Q: What does WC give for the sodium strontium indium bromide NaSr2InBr6 in R3?
A: The calculated widest gap near the Fermi level is 3.381 eV and the calculated gap between filled and empty levels is 3.381 eV.

Q: What does WC give for the (010) surface of TaNb2Mo3 in Amm2 (8.0 Å film) (remark: doubtful: it includes the strain energy of another functional's geometry)?
A: The surface energy is 3.40 J/m2.

Q: What does DFT (r2SCAN) give for the Mg-Zr compound Mg5Zr4 in I4/mmm?
A: The energy of formation is 0.01 eV/atom.

Task: estimate the hybrid DFT (HSE06) result for the cesium aluminum selenide CsAlSe2 in C2/c.
Answer: volume 35.6 Å³/atom

Task: estimate the hybrid DFT (HSE06) result for the (10-10) face of titanium copper silicide Ti3Cu4Si2 in P-62m (10.5 Å film) (remark: doubtful: it includes the strain energy of another functional's geometry).
Answer: surface energy 2.35 J/m2

Task: estimate the DFT (PBEsol) result for the (11-20) face of Ir-Rh-Co-Cu compound IrRhCoCu in P3m1 (5.3 Å film).
Answer: work function 4.84 eV

Task: estimate the DFT (PBEsol) result for PtLaSiGe in Amm2.
Answer: density of states within about 0.4 eV of the Fermi level 0.364 states/eV per atom and energy of mixing from LaPtSi2 and LaPtGe2 in the Cmcm structure 9.844 meV/atom

Q: What does hybrid DFT (HSE06) give for the (100) face of calcium palladium silver silicide CaPdAgSi2 in I-4m2 (6.3 Å film)?
A: The calculated band gap is 0.00 eV.

Task: estimate the PET-OMat-S (machine-learned potential) result for NbV5 in P-3m1.
Answer: elastic constant C44 31.69 GPa, Poisson's ratio (Hill average) 0.458, longitudinal speed of sound in a polycrystal 5.187 km/s, transverse speed of sound in a polycrystal 1.451 km/s and elastic Debye temperature 203.0 K

Task: estimate the DFT-LDA result for the (001) face of tin telluride SnTe3 in P4/nmm (12.9 Å film).
Answer: surface energy 0.23 J/m2

Task: estimate the DFT (PBEsol) result for Sr3BaSe3Te in Pmmm.
Answer: bulk modulus 41 GPa

Q: What does DFT-LDA give for the (010) surface of In3NAsSb in Cm (4.1 Å film)?
A: The electron affinity is 3.70 eV.

Task: estimate the DFT-LDA result for the (10-10) face of magnesium rhodium silicide Mg2RhSi in P6_3/mmc (7.2 Å film).
Answer: density of states within about 0.2 eV of the Fermi level 0.515 states/eV per atom

Q: What does DFT (PBEsol) give for neutral Ru on the Li site in lithium strontium ruthenium oxide LiSr2RuO6 in Fm-3m (40-atom cell)?
A: The density of states within about 0.4 eV of the Fermi level is 0.558 states/eV per atom.

Q: What does hybrid DFT (HSE06) give for the Mo-Rh compound Mo3Rh5 in Amm2?
A: The density of states within about 0.4 eV of the Fermi level is 0.568 states/eV per atom.

Q: What does hybrid DFT (HSE06) give for the lanthanum yttrium sulfide LaYS3 in P2_1/m?
A: The lattice constant a is 7.900 Å, the lattice constant b is 4.006 Å and the lattice constant c is 7.938 Å.